Calculated properties

* Fe2RhBr8 (Cm): HSE calculated band gap 1.46 eV